Simulation summary

When theta-Al2O3 is calculated with PBEsol+D3(BJ), the calculated lowest direct band-gap energy E_dir is 4.659 eV. When Al2O3 (α, R-3c) is measured, the band gap is 8.8 eV (direct). We ran DFT-PBE on the (010) surface of TiMoAl6 (C2/m) (7.6 Å film) and found that its WF is 4.38 eV. We ran HSE06@PBE on the (110) surface of 3C-SiC (film thickness: 9.2 Å, termination: H) and found that its CBM depth below vacuum is 2.69 eV. We ran optB88-vdW on GeBiSbTe4 (R3m) and found that its average electron effective mass is 0.10 mₑ. When the (10-10) surface of TaNb2N3 (P-62m) (13.4 Å film) is calculated with PET-OMat-S (machine-learned potential), the surface energy γ is 2.28 J/m^2. When a (11-20) film of TaN (about 7 Å thick, with Nb for the outermost Ta) is calculated with DFT (LDA), the DOS near E_F (about ±0.2 eV) is 0.541 states/eV per atom. When a (11-20) slab of CaAl2Si2 (thickness ~8 Å, Y replacing the outermost Ca atoms) is calculated with DFT-PBE, the DOS near E_F (about ±0.2 eV) is 0.480 states/eV per atom. When an atomically thin sheet of Mg4I5Br3 is calculated with DFT-PBEsol, the VBM depth below vacuum is 6.42 eV. We ran DFT-PBEsol on the (11-20) surface of LiCdSn (P63/mmc) (thickness t = 7.2 Å) and found that its mean nearest-neighbour distance is 2.909 Å, its z_max − z_min of the slab's atomic positions is 5.292 Å and its shortest interatomic distance is 2.847 Å. We ran DFT-PBE on the (11-20) surface of CdSnTe3 (R3m) (thickness t = 8.8 Å) and found that its VBM depth below vacuum is 4.79 eV. When tellurium on the sulfur site in a sheet of B6C3SeS2 (1 of 6 replaced) is calculated with SCAN, the calculated widest gap in the density of states around E_F is 1.053 eV and the calculated electronic gap between occupied and empty levels is 1.053 eV. We ran DFT-PBE on the (001) surface of KMnS2 (C2/c) (thickness t = 12.2 Å) and found that its max. atomic spin moment m_s is 2.903 μ_B. We ran DFT (LDA) on the (10-10) surface of PdNi (R-3m) (thickness t = 5.3 Å) and found that its DOS near E_F (about ±0.2 eV) is 1.705 states/eV per atom, its spin polarization ratio near the Fermi energy is -71.44 % and its max. atomic spin moment m_s is 0.911 μ_B. We ran rVV10 on nitrogen on the selenium site in MoSeTe (P-6m2) (1 of 8 replaced) and found that its unit-cell parameter a is 3.447 Å, its lattice constant c is 13.68 Å, its average of the 3 shortest interatomic distances from the doping site is 2.026 Å and its volume change per atom is -1.470 %. When the (110) surface of rock-salt TiC (Fm-3m) (4.6 Å film) is calculated with DFT-PBEsol, the DOS near E_F (about ±0.2 eV) is 0.511 states/eV per atom. We ran DFT-PBE on the (11-20) surface of K2Ge2CS (P3m1) (thickness t = 3.5 Å) and found that its mean nearest-neighbour distance is 2.410 Å, its z_max − z_min of the slab's atomic positions is 3.613 Å and its shortest interatomic distance is 1.848 Å. We ran PBE+D3(BJ) on tin on the aluminum site (site 4 of 4) in Al4Se3S (P3m1) (with 6.25% tin) (remark: doubtful: the moment doesn't fit the electron count, so bands are partly filled on this k-mesh) and found that its total spin magnetic moment of the cell is 0.658 μ_B and its max. atomic spin moment m_s is 0.036 μ_B. When antimony on the magnesium site in H4MgZnO4 (C2/m) (1 of 4 replaced) is calculated with r²SCAN+D4, the calculated widest gap in the density of states around E_F is 1.948 eV and the calculated electronic gap between occupied and empty levels is 0.000 eV. We ran HSE06@PBE on the (010) surface of MgGeAs2 (Pna21) (4.2 Å film) and found that its VBM depth below vacuum is 5.80 eV. We ran DFT (LDA) on an atomically thin sheet of C (R-3m) (3 layers thick) and found that its energy of cleavage is 0.18 J/m^2. When the (110) surface of cubic CdSe (F-43m) (thickness t = 10.8 Å) is calculated with DFT-PBE, the calculated lowest direct band-gap energy E_dir is 1.274 eV. Measurements on bulk CdSe (zincblende, F-43m) find a band gap of 1.7 eV (300 K). We ran DFT-PBE on TaNbSi2C4 (P-42m) and found that its calculated energy gap is 0.00 eV. When the (11-20) surface of CdPb (R-3m) (6.8 Å film) is calculated with DFT (LDA), the WF is 3.99 eV. We ran r²SCAN+rVV10 on the (11-20) surface of Ca3S2Se (P-6m2) (thickness t = 4.0 Å) and found that its calculated energy gap is 3.20 eV.